First-principles data

Task: estimate the GGA-PBEsol result for SnSi₅C₆ [Cm, no. 8] ((001)-plane biaxial strain: -3.6%, cell clamped out of plane).
Answer: hole effective mass (harmonic mean over directions) 0.776 m_e, E_strain 50.41 meV/atom and average in-plane normal stress (+ tensile, − compressive) -21.28 GPa

Task: estimate the optB88-vdW result for Ru₂Co [C2/c, no. 15] (cell parameters taken from Ru₂Rh).
Answer: near-Fermi-level density of states (DOS, window half-width ≈ 0.2 eV) 1.246 states/eV per atom, electron spin polarization in an energy window around EF -8.63 % and max. atomic spin moment ms 1.135 μ_B

Q: What does GW (G0W0@PBE) give for InAlPSb [Pmm2, no. 25] ((010)-plane biaxial strain: +1.5%, cell clamped out of plane)?
A: The theoretical band gap is 0.68 eV.

Q: What does PET-OMAD-S (machine-learned potential) give for Ag₃Cu₃SnSb [Pmm2, no. 25] ((001)-plane biaxial strain: +2%, cell clamped out of plane)?
A: The E_strain is 8.905 meV/atom and the average in-plane normal stress (+ tensile, − compressive) is 3.963 GPa.